DFT-PBEsol gives the (11-20) surface of Al2NP in P3m1 (6.9 Å film) an E_vac − E_VBM of 5.32 eV.
SCAN predicts that a neutral gallium-on-phosphorus antisite in monoclinic ordered Ga₀.₇₅Al₀.₂₅P₀.₂₅As₀.₇₅ in No. 6 (32-atom simulation cell) (remark: doubtful: the moment doesn't fit the electron count, so bands are partly filled on this k-mesh) has a computed largest eigenvalue gap in the neighborhood of the Fermi level of 0.468 eV and a computed gap between the highest occupied and lowest unoccupied levels of 0.000 eV.
DFT-r2SCAN predicts that a (11-20)-oriented surface of rhombohedral ordered In₀.₄Ga₀.₂Al₀.₄P in No. 160 (slab thickness = 4.0 Å) has an E_vac − E_VBM of 5.96 eV.
SevenNet-0 (machine-learned potential) predicts that orthorhombic Pt₃ZnS₅O in No. 38 (remark: doubtful: the cell and its end members may not have kept one structure) has a ΔE_mix vs. Cmmm Pt₃ZnO₆ and Cmmm Pt₃ZnS₆ of 30.99 meV atom⁻¹.
PET-OMAD-S (machine-learned potential) predicts that InGaSb2 in P3m1 has a formation energy from the elements of -0.08 eV per atom.
DFT-PBE predicts that a neutral Nb-on-Y antisite (site 2 of 2) in Y2TaNbO8 in C2 (24-atom cell, from the pure elements) has a formation energy of 5.48 eV.
BLYP gives LiCu2VS4 in P-42m a volume of 23.6 Å3/atom.
PBE+D3(BJ) gives the (010) surface of Cu2Al5 in P-1 (5.7 Å film) a D(E) averaged from about 0.2 eV below to about 0.2 eV above EF of 0.421 states/eV per atom.